formula	space group	case	theory	remark	result
Co-Ga compound Co₈Ga	I4/mmm, #139	-	DFT-PBEsol	-	C13 186.4 GPa; C33 301.4 GPa; C44 153.7 GPa; highest spin moment of any atom 1.514 μB; VRH Poisson's ratio 0.304; longitudinal wave velocity of the polycrystalline aggregate 6.194 km/s
YCoGe₂ (yttrium cobalt germanide)	Cmcm, #63	(001) face, 4.1 Å thick film	DFT-PBEsol	-	mean distance to the closest neighbouring atom 2.474 angstrom; film thickness measured between the outermost atomic centers 2.878 angstrom; shortest interatomic distance 2.290 angstrom
Ge₃Zr₂TiO₉	P3, #143	Sn substituting for Ge (site 2 of 3), 1 in every 9 substituted	DFT-PBEsol	-	ΔE_sub -0.4 eV
Ti-Al compound Ti₂Al	I4/mmm, #139	Pb substituting for Al, 1 in every 9 substituted	DFT-r2SCAN	-	length of lattice vector a 3.238 angstrom; lattice parameter c 9.656 angstrom; average distance from the dopant site to its 8 nearest neighbors 2.849 angstrom; volumetric strain based on volume per atom 1.761 %
Rb2MoBr5I	I4mm	neutral Mo vacancy, 36-atom cell	DFT-r2SCAN	-	DOS near EF (about ±0.4 eV) 0.320 states/eV per atom; near-EF spin polarization 74.61 %; net magnetic moment of the simulation cell (spin only) 6.002 μB; highest spin moment of any atom 1.660 μB
RbMgCrF₆ (rubidium magnesium chromium fluoride)	P312, #149	-	SevenNet-0 (machine-learned potential)	-	Voigt–Reuss–Hill shear modulus 13.97 GPa; polycrystalline Young's modulus (Hill) 36.44 GPa; C11 69.04 GPa; C12 32.73 GPa; C13 16.82 GPa; C33 33.75 GPa
Hf3Ru4In	C2/m	-	DFT-HSE06	-	DOS near EF (about ±0.4 eV) 0.356 states/eV per atom
W-Mo-Ru compound W₃MoRu₁₂	Pmm2, #25	neutral W on the Ru site (site 2 of 8), 32-atom host supercell, chemical potentials taken from the elemental phases	DFT-HSE06	doubtful: it includes the strain energy of another functional's geometry	formation energy 0.4 eV
Ag-Cu compound AgCu₂	Cm, #8	neutral Cu on the Ag site (site 1 of 3), supercell size: 36 atoms	DFT (LDA)	-	DOS near EF (about ±0.4 eV) 0.300 states/eV per atom
Fe-Pt-Pd-Ni compound Fe₆Pt₃PdNi₂	P4/mmm, #123	Co substituting for Fe (site 1 of 3), 8.33% Co substitution	AM05	-	DOS near EF (about ±0.4 eV) 0.848 states/eV per atom; near-EF spin polarization -49.09 %; net magnetic moment of the simulation cell (spin only) 37.69 μB; highest spin moment of any atom 2.836 μB
Mg2ZrO4	C2/m	-	DFT-HSE06	-	theoretical VBM–CBM gap 5.6 eV
Ba4ZnAg3Pb4	Imm2	-	DFT-r2SCAN	-	DOS near EF (about ±0.4 eV) 0.788 states/eV per atom
LiFeTi₂O₆ (lithium iron titanium oxide)	R3, #146	neutral O vacancy (site 2 of 2), supercell size: 40 atoms	r2SCAN+rVV10	not the ground state	net magnetic moment of the simulation cell (spin only) 18 μB; highest spin moment of any atom 3.907 μB
Al₅AsSb₄	I4̄, #82	Bi substituting for Sb, 1 in every 16 substituted	r2SCAN+D3(BJ)-ATM	-	ΔE_sub 0.6 eV
HfTiS₄ (hafnium titanium sulfide)	C2/m, #12	-	PET-MAD-S 1.6+D3(BJ) (machine-learned potential)	without LO-TO splitting	top zone-centre optical mode 358 cm-1
HfRe₃S₄Te₄	R3m, #160	neutral Te on the Re site, supercell size: 24 atoms	TM	-	DOS near EF (about ±0.4 eV) 0.458 states/eV per atom